Calculated properties

Li$_{2}$MnNpO$_{6}$ (No. 146) / r²SCAN / NN Mn–O separation: 1.89 Å / NN Li–O separation: 1.98 Å / NN Np–O separation: 2.05 Å
SnZr$_{3}$ (No. 59) / r²SCAN / closest Zr–Zr contact distance: 3.04 Å / NN Zr–Sn separation: 3.06 Å
Ni$_{4}$SnY (No. 65) / r²SCAN / closest Ni–Ni contact distance: 2.46 Å / NN Ni–Sn separation: 2.54 Å / NN Y–Ni separation: 2.77 Å
In$_{5}$Nb$_{2}$ (No. 127) / r²SCAN / NN Nb–In separation: 2.96 Å / closest In–In contact distance: 2.98 Å